- ZrSnS$_2$TeSe, sheet: PET-OMAD-S (machine-learned potential) mixing energy relative to isostructural ZrSnS$_2$Se$_2$ and ZrSnS$_2$Te$_2$ sheets 1.584 meV atom⁻¹